compound; symmetry; case; method; remark; lowest Γ-point phonon frequency excluding acoustic modes (imaginary reported as negative) [cm-1]
δ-Pd2Al3; -; at p = 4.5 GPa; optB88-vdW; -; 139.2
BaPtZn; P63/mmc, no. 194; under uniaxial strain of -1% in the [11-20] direction; PET-OMat-S (machine-learned potential); -; 44.46
BaNi2P2; I4/mmm; +3.6% biaxial strain in the (001) plane; r2SCAN; -; 28.07
K2V2Br5Cl; Amm2, no. 38; -; r2SCAN; not the ground state; -32.43
cubic perovskite BaFeO3; -; at p = 6 GPa; PBEsol+U; -; 183.5
ZrIrAgIn; F-43m; -; r2SCAN; -; 76.90
TiTa4; R-3m, no. 166; -; MACE-MPA-0 (machine-learned potential); -; 74.44
Sc2GeSe; P63/mmc; -; HSE06; -; 74.59
Ta2MoPd; Fm-3m; -; LDA; -; 128.4
SnGeSi; Imm2, no. 44; -; SevenNet-l3i5 (machine-learned potential); -; 53.94
MgAu2SnSSe3; Cm, no. 8; -; r2SCAN; -; -43.92
YGaH6; R-3m, no. 166; -; PET-MAD-S 1.6 (machine-learned potential); -; -69.24
δ-AuSn; P63/mmc, no. 194; -; r2SCAN; -; 48.78
Sc3AgIn2; P4/mmm, no. 123; -; PET-OMat-S (machine-learned potential); -; 73.12
Zr4AgCu; P4/mmm; -; HSE06; -; 74.51
Cu2ZrP2; P-3m1, no. 164; +4.5% uniaxial deformation along [0001], cell otherwise fixed; HSE06; -; 104.5
Mg2Cd2HgSe5; Imm2, no. 44; -; PBEsol; -; 24.82
Hf4PtPd; P4/mmm, no. 123; -; PET-MAD-S 1.6 (machine-learned potential); -; 58.05
NbMo; Fd-3m, no. 227; -; HSE03; -; 213.3
Sc5Co4Ni; P4/mmm, no. 123; under uniaxial strain of +0.8% in the [100] direction; SevenNet-l3i5 (machine-learned potential); -; 45.87
Hf3S2SeTe3; R3, no. 146; -1% (0001) biaxial strain; r²SCAN+D3(BJ); -; 64.24
Ti2Cr; Cmcm, no. 63; -1.5% (001) biaxial strain; SevenNet-l3i5 (machine-learned potential); -; 112.7
Sr3AlO; Pm-3m; -; PBEsol; -; 81.75
ilmenite nickel(II) titanate; -; under uniaxial strain of -1.5% in the [0001] direction; B3LYP; not the ground state; 187.0